First-principles data

formula & symmetry & case & method & remark & result & observed \\
\hline
LaTc4Ge2 & Cmmm & element: Ge & r²SCAN, harmonic & - & 1D u_rms(Ge) at 298 K (r2SCAN) 0.066 angstrom & - \\
AuI4O12Rb & C2, monoclinic & - & r²SCAN & - & r2SCAN-calculated ε_inf 3.90 & - \\
MgSnTe2 & P4/mmm, tetragonal & - & vdW-DF-cx & - & mean atomic volume 29.1 Å³/atom & - \\
mercuric peroxide & Pnnm, orthorhombic & - & HSE06 & - & computed smallest direct band-gap energy Eg,dir 2.95 eV & - \\
AgAuI2 & I-42d, tetragonal & - & r²SCAN+rVV10 & - & net spin moment 0.00 μB per atom & - \\
Li2SrGeO4 & I-42m & - & HSE06 & - & computed energy gap 6.08 eV & - \\
C3K2N3NaS3 & R3, rhombohedral & - & r²SCAN & with a line 92% as strong at 133 cm⁻¹ & wavenumber of the most intense Raman band in the region above 50 cm⁻¹ 120 1/cm & - \\
BeF4In2 & P21/m, monoclinic & - & r²SCAN & - & formation energy -2.55 eV per atom & - \\
Pb3Br4Cl10 & C2/m & - & r²SCAN+rVV10 & without LO-TO splitting & highest Γ-point phonon frequency 311 1/cm & - \\
delafossite AgN2Ta & - & - & HSE06+D3 & - & computed energy gap 1.78 eV & - \\
AlLaNi4 & Cmmm, orthorhombic & - & r²SCAN & - & formation energy -0.42 eV per atom & AlLaNi4 (P6/mmm): formation enthalpy = -58.6 kcal/mol (aluminum solution calorimetry) \\
CaMg2Sb2 & P-3m1, trigonal & - & r²SCAN+rVV10 & - & net spin moment 0.00 μB per atom & - \\